Simulation summary

neutral He atom interacting with a neutral Sn atom in vacuum, head-on approach along the lowest potential curve found, at the stated c.m. energy
functional: scalar-relativistic PBE0
remark: not checked against measurements
distance of closest approach (at 1 eV): 1.766 Å
distance of closest approach (at 3 eV): 1.482 Å
distance of closest approach (at 10 eV): 1.189 Å
distance of closest approach (at 30 eV): 0.938 Å
distance of closest approach (at 100 eV): 0.670 Å
distance of closest approach (at 300 eV): 0.4559 Å

an isolated pair of neutral Mn and Sn atoms, lowest electronic state found, head-on collision, by centre-of-mass energy
functional: scalar-relativistic PBE0
remark: not checked against measurements
distance of closest approach (at 1000 eV): 0.612 Å
distance of closest approach (at 3000 eV): 0.4347 Å